Calculated properties

r2SCAN+rVV10 run on SrO-terminated SrVO3(001) top electrode / P4mm BaTiO3(001) / SrO-terminated SrRuO3(001) bottom electrode stack in short circuit, 17 cation planes thick, ending in TiO2, cubic perovskite SrRuO3 and cubic perovskite SrVO3 strained to fit the film, abrupt single-domain model, polarized away from the top interface, reached by spontaneous reversal from the opposite polarity, planes counted from the interface that the polarization points away from (remark: not checked against measurements) finished: cation ⟨q_Bader⟩ in cation layer 7 = 2.29 e, cation ⟨q_Bader⟩ in cation layer 8 = 1.56 e, cation ⟨q_Bader⟩ in cation layer 9 = 2.29 e, cation ⟨q_Bader⟩ in cation layer 10 = 1.56 e, cation ⟨q_Bader⟩ in cation layer 11 = 2.29 e, cation ⟨q_Bader⟩ in cation layer 12 = 1.56 e
r2SCAN+rVV10 run on wurtzite ZnO(0001) thin film sandwiched between MoSi2(110) electrodes under short-circuit conditions, 8 cation planes thick, tetragonal MoSi2 strained to fit the film, abrupt single-domain model, planes counted from the interface that the polarization points away from (remark: not checked against measurements; the electrode is strained by up to 5.6%) finished: cation ⟨q_Bader⟩ in cation layer 7 = 1.26 e, cation ⟨q_Bader⟩ in cation layer 8 = 1.00 e